We ran r2SCAN+rVV10 on SrTiO3 in the perovskite structure with 1 La and 1 Sc substituting for Sr and Ti, respectively, per 8 f.u. (one quasi-random cell, stress-free, space group R3) (remark: not checked against measurements) and found that its mean bond length of Sc is 2.056 Å, its shortest bond of Sc is 2.041 Å, its effective coordination number of Sc is 6, its largest displacement of Sc from its ideal site is 0.05 Å and its largest displacement of O from its ideal site is 0.28 Å.

When the 180° domain wall on the (10-10) plane in wurtzite Al0.333Sc0.333Ga0.333N (inversion domain boundary of zigzag IDB* type, one randomly generated alloy arrangement with 216 sites) is calculated with r2SCAN+rVV10, the mean bond length of Sc (inside a domain) is 2.075 Å, the mean bond length of Al (inside a domain) is 1.910 Å, the mean bond length of Ga (inside a domain) is 1.961 Å, the mean bond length of Sc (at the wall) is 2.073 Å, the mean bond length of Al (at the wall) is 1.906 Å and the mean bond length of Ga (at the wall) is 1.954 Å.

We ran r2SCAN+rVV10 on TiO2 in the rutile structure with Sc on 2 of the Ti sites and F on 2 of the O sites in 8 formula units (relaxed to zero stress, lowest-energy configuration sampled, SG P1) (remark: not checked against measurements) and found that its mean bond length of Sc is 2.061 Å, its shortest bond of Sc is 1.973 Å, its effective coordination number of Sc is 5.9, its largest displacement of Sc from its ideal site is 0.10 Å, its mean bond length of Ti is 1.940 Å and its shortest bond of Ti is 1.791 Å.